Simulation summary

## rutile IrO2(110)/cubic BaTe(100)
r²SCAN+rVV10 with HSE06 band edges results
remark: this method failed a lab check: a barrier's change between two metals on one substrate
barrier height ΦBn: 0.541 eV
barrier height ΦBp: 1.50 eV

## L10 MnPt(001) deposited on cubic ZnSe(100)
r²SCAN+rVV10 results
smallest cross-interface atomic separation: 2.48 Å
potential step due to the interface dipole: -1.75 eV